Calculated properties

Compound, Symmetry, Functional, Root-mean-square displacement of Sr along one axis at 298 K [angstrom], Root-mean-square displacement of Mo along one axis at 298 K [angstrom], Root-mean-square displacement of P along one axis at 298 K [angstrom], Root-mean-square displacement of O along one axis at 298 K [angstrom]
SrMo3O6(PO4)2, "P2_1/m, No. 11", r²SCAN+U, 0.101, 0.074, 0.073, 0.109